N_i near the SiO2/Si3N4 interface, d = 1.2 Å from interface 1 into a-SiO2, bonding: 1 N (q = +3), 3 Si (q = -3) by DFT-r2SCAN (remark: one site in one model; shallow levels aren't counted; includes a wider rearrangement of the stack; the defect moves or rebonds away from this site; its depth differs with its charge) → equilibrium trap charge state with EF at Ev of a-Si3N4 1 e, defect charge state with the Fermi level at the conduction band edge of amorphous Si3N4 -3 e